Q: What does DFT-PBE give for GaSc3O6 (R-3, no. 148)?
A: The atomic volume is 12.0 Å^3/atom.

Q: What does DFT (LDA) give for B2NP (C2/m, no. 12) (at 0.5 GPa)?
A: The atomic volume is 11.7 Å^3/atom.